According to DFT (r2SCAN), Cu2ZnSnS4 [Pmn2_1] has an average electronic dielectric constant of 8.80. As measured, Cu2ZnSnS4 (I-4) has an electronic permittivity of 6.95 (Sellmeier extrapolation to infinite wavelength, spectroscopic ellipsometry). According to r2SCAN+rVV10 and r2SCAN, BaAg2GeSe4 [I222] has an average electronic dielectric constant of 7.12. According to DFT (r2SCAN), Cu2CdSiTe2S2 [Fmm2] has an average electronic dielectric constant of 8.75. According to r2SCAN+rVV10 and r2SCAN, (H3O)In(HPO3)2 [P63mc] has an average electronic dielectric constant of 2.58.